DFT results

Cu5Ga3 (space group Cmcm) was studied in DFT-r2SCAN, where its imaginary part of the interband dielectric function at 3 eV equals 11 and its imaginary part of the interband dielectric function at 5 eV equals 7.6. Within DFT-r2SCAN, Zr6PtGe2 (space group P-62m) is found to have an imaginary part of the interband dielectric function at 0.5 eV of 77, an imaginary part of the interband dielectric function at 0.75 eV of 43, an imaginary part of the interband dielectric function at 1 eV of 27, an imaginary part of the interband dielectric function at 1.25 eV of 29, an imaginary part of the interband dielectric function at 1.5 eV of 29 and an imaginary part of the interband dielectric function at 2 eV of 20. Ti2Ni2Cu (space group P4/mbm) was studied in DFT-r2SCAN, where its imaginary part of the interband dielectric function at 0.5 eV equals 68, its imaginary part of the interband dielectric function at 0.75 eV equals 46, its imaginary part of the interband dielectric function at 1 eV equals 35, its imaginary part of the interband dielectric function at 1.25 eV equals 25, its imaginary part of the interband dielectric function at 1.5 eV equals 22 and its imaginary part of the interband dielectric function at 2 eV equals 26. Within DFT-r2SCAN, Ga3Al11 (space group Immm) is found to have an imaginary part of the interband dielectric function at 3 eV of 8.6 and an imaginary part of the interband dielectric function at 5 eV of 1.6. VPtAl2 (space group P4/mmm) was studied in DFT-r2SCAN, where its imaginary part of the interband dielectric function at 0.5 eV equals 17, its imaginary part of the interband dielectric function at 0.75 eV equals 23, its imaginary part of the interband dielectric function at 1 eV equals 32, its imaginary part of the interband dielectric function at 1.25 eV equals 31, its imaginary part of the interband dielectric function at 1.5 eV equals 23 and its imaginary part of the interband dielectric function at 2 eV equals 13. Within DFT-r2SCAN, GdCu5 (space group F-43m) is found to have an imaginary part of the interband dielectric function at 0.5 eV of 154, an imaginary part of the interband dielectric function at 0.75 eV of 56, an imaginary part of the interband dielectric function at 1 eV of 24, an imaginary part of the interband dielectric function at 1.25 eV of 11, an imaginary part of the interband dielectric function at 1.5 eV of 10 and an imaginary part of the interband dielectric function at 2 eV of 22. Within r²SCAN+rVV10, PdBiSb (space group F-43m) is found to have an imaginary part of the interband dielectric function at 3 eV of 9.1 and an imaginary part of the interband dielectric function at 5 eV of 11. Within DFT-r2SCAN, BaMgIn2Sn (space group Imm2) is found to have an imaginary part of the interband dielectric function at 3 eV of 16 and an imaginary part of the interband dielectric function at 5 eV of 4.6.